First-principles data

crystal, space group, case, theory, result
tetragonal FeAl(1 0 1) surface, P4/mmm, slab: large, "learned potential, on a structure that it relaxed and DFT didn't", "adsorption energy of H by a learned potential, on a structure that it relaxed and DFT didn't -0.19 eV; adsorption energy of CH3 by a learned potential, on a structure that it relaxed and DFT didn't 0.83 eV; adsorption energy of H less that of CH3 by a learned potential, on a structure that it relaxed and DFT didn't -1.02 eV"
tetragonal Pd7TlGe2(0 0 1) surface, I4/mmm, slab: large, "learned potential, on a structure that it relaxed and DFT didn't", "adsorption energy of H by a learned potential, on a structure that it relaxed and DFT didn't -0.55 eV; adsorption energy of CO by a learned potential, on a structure that it relaxed and DFT didn't -1.37 eV; adsorption energy of H less that of CO by a learned potential, on a structure that it relaxed and DFT didn't 0.83 eV"